Task: estimate the rev-vdW-DF2 result for the band of the Si-N stretch of NH2 bonded to Si (mixed with the motion of the slab's own bonds; 4 modes per cell) at the reacting site before the step Ru(chd)(CO)3 → Ru(chd)(CO)2* + CO (chd = 1,3-cyclohexadiene) on β-Si3N4(0001) with 6.0 NH2 and 6.0 NH per nm² (1.5 nm² cell) (remark: such values missed their lab check in r2SCAN+rVV10).
Answer: harmonic band position averaged over modes with intensities as weights 808 cm⁻¹

Task: estimate the LAK ΔSCF on r2SCAN geometries result for a Ga atom (with a share of the trapped electrons; neighbours O at 1.89, 1.91 and 1.92 Å; nearest metal Ga at 2.44 Å; 4.76 Å from the defect) at interstitial H (charge -1; as a hydroxyl; nearest metals Ga at 2.2 Å, In at 2.6 Å, Ga at 2.8 Å, Ga at 2.8 Å and Ga at 3.1 Å) in amorphous ternary oxide containing indium and gallium in a mole ratio of 1 to 5 (remark: not checked against measurements; a learned potential made the glass; metals trap two of the electrons, and in HSE06 such forms are almost never as stable as charge +1; includes a lasting rearrangement of the glass; without the cell's charged background, about 0.2 eV higher per unit of positive charge).
Answer: Ga 2p XPS binding energy shift vs. the mean over Ga atoms in the defect-free film -0.82 eV

Q: What does RPBE on r2SCAN geometries give for beryllium impurity atoms dissolved in W2C (ditungsten carbide) [P-31m] (chemical-potential range limited by precipitation of the pure elements or by vacancies forming spontaneously, without other compounds as competing phases) (remark: the same calculation in r2SCAN missed its lab check)?
A: The equilibrium activation energy for diffusion by the W vacancy mechanism, relative to its most stable site (W-rich limit) is 3.69 eV and the Q (V_W mechanism, equilibrium, C-rich, from the most stable site) is 3.64 eV.

Task: estimate the binary-encounter-Bethe (BEB) theory on G0W0 levels//ωB97X-D3(BJ) result for gaseous Si(NMe2)3(OiPr) (name: tris(dimethylamino)(isopropoxy)silane) (remark: not checked against measurements).
Answer: electron energy at the ionization cross section maximum 74 eV